DFT results

antiperovskite Ce<sub>3</sub>AlN (Pm-3m) was studied in DFT (r2SCAN), where its share of the positive part of the expansion at 300 K that modes with a negative Grüneisen parameter cancel, by r2SCAN equals 0.00 % and its mean linear thermal expansion at 300 K in the full quasi-harmonic approximation by r2SCAN equals 9.3 10⁻⁶/K.